clean (-111)-oriented monoclinic ZrO2 surface, I atom (bonded to Zr of the surface; accepting an H bond from O) of reacted HI (split into I (on Zr) and H (on O)), adsorbate coverage of 0.75 per nm²
functional: PBEsol ΔSCF on r2SCAN+rVV10 geometries
remark: not checked against measurements; other products may be lower
chemical shift ΔEb of the iodine 3d5/2 binding energy relative to iodine bonded to hydrogen in HI vapour: -3.45 eV